Simulation summary

compound, case, theory, remark, peak cross-section of the O K-edge absorption (1st of 3 peaks) [Mb], peak cross-section of the O K-edge absorption (2nd of 3 peaks) [Mb], peak cross-section of the O K-edge absorption (3rd of 3 peaks) [Mb]
amorphous InGaZnO4 cooled from the melt at 270 K/ps, "O atom (neighbours In at 2.05 Å (which has 5 O), In at 2.05 Å (5 O), In at 2.10 Å (6 O)), no defects, quench #1, broadening = 1 eV, energy calibrated to expt. ZnO peak", LAK with a full core hole on r2SCAN geometries, not checked against measurements; a learned potential made the glass, 0.63, 0.78, 0.60